Within PBEsol, MoTiZr2Sb2 (No. 115) is found to have a formation energy per atom of -0.57 eV/atom.
β-BiKSe2 was studied in r²SCAN, where its static dielectric constant equals 39.6.
Within r²SCAN, Sc2B (No. 166) is found to have a formation energy per atom of -0.43 eV/atom.
Within PBEsol, fully quasi-harmonic, RhLaGeSi (No. 63) is found to have a mean linear thermal expansion coefficient at 300 K (full QHA, PBEsol) of 9.6 ppm/°C.
Within r²SCAN, 3R-copper indium oxide is found to have an electronic dielectric permittivity εel (r2SCAN meta-GGA) of 4.99.
SnBaN2 (No. 166) was studied in r2SCAN+rVV10, where its mean atomic volume equals 15.8 Å^3/atom.
IrNaS2 (No. 227) was studied in r2SCAN+rVV10, where its mean atomic volume equals 17.2 Å^3/atom.
LiCaSb (Pnma) was studied in r2SCAN, without spin-orbit coupling, averaged at 300 K, where its direction-averaged hole mass equals 0.31 m0.
Within r²SCAN, WKRbO4 (No. 8) (remark: without LO-TO splitting) is found to have a top zone-centre optical mode of 941 1/cm.
Within PBEsol, ZnY2Si3 (No. 187) is found to have a mean atomic volume of 18.5 Å^3/atom.
Within HSE06, Pb3CaBr8 (No. 221) is found to have a theoretical Eg (direct) of 3.69 eV.
Within r²SCAN, BiLaO2Se (No. 107) is found to have an ε∞ of 7.63, a lowest optical phonon frequency at Γ of 62 1/cm, a highest phonon frequency at Γ with the non-analytical term correction of 522 1/cm and an average frequency of the IR-active modes of 78 1/cm.